| Compound | Symmetry | Theory | Bulk modulus [GPa] |
|---|---|---|---|
| CdMn$_3$In$_8$O$_{16}$ | P$\bar{4}$m2 | r2SCAN+U | 149 |
| Cd$_2$Sn$_3$O$_8$ | C2/m | r²SCAN | 117 |
| Na$_4$B$_5$C$_5$ | Ima2 | r²SCAN | 129 |
| Y4BS3 | Cmmm | GGA-PBEsol | 95 |
| TlNbO2F2 | Pc | r²SCAN | 49 |
| Zr$_6$C$_5$N | C2/m | r²SCAN | 237 |
| Ba$_3$Gd$_4$O$_9$ | R32 | r²SCAN | 106 |
| (SF$_3$)(BF$_4$) | Cmc2$_1$ | r2SCAN+rVV10 | 12 |
| K$_3$C$_4$S | P$\bar{3}$m1 | r2SCAN+rVV10 | 37 |
| HgZnTe2 | I-42d | r2SCAN+rVV10 | 48 |
| Sr2AgHgCdV3O12 | Ibca | r²SCAN | 93 |
| Zr$_{10}$Rh$_9$CuSn$_2$Bi$_8$ | P$\bar{4}$ | r²SCAN | 130 |